Computed values

TaMnPd6 [P4/mmm, tetragonal], 15 GPa by PBEsol -> calculated band-gap energy 0.00 eV